Calculated properties

a freestanding HfO2 membrane with (011) faces and 8 cation layers, derived from the polar oIII polymorph (Pca2_1) (polar axis c, 1 O²⁻ added on the positive face and 1 O²⁻ removed from the negative face per 37 Å² cell) was studied in r2SCAN on r2SCAN+rVV10 geometries (remark: not checked against measurements; includes the effect of the field from its faces' net charge; the bare film is only metastable; it may have no barrier to the lower form; only metastable), where its reaction energy per pair of charges placed on the surfaces, relative to the clean slab (negative if favourable) equals 0.095 eV.
a freestanding ZrO2 membrane with (100) faces and 6 cation layers, derived from the polar oIII polymorph (Pca2_1) (polar axis: c, surface substitution: one O by 2 F, substitutions per face: 2, cell area: 26 Å²) was studied in LDA on r2SCAN+rVV10 geometries (remark: not checked against measurements; the bare film is only metastable), where its formation energy of the F-substituted slab from the clean slab and HF with loss of H2O, per O replaced by 2 F (negative if favourable) equals -2.326 eV.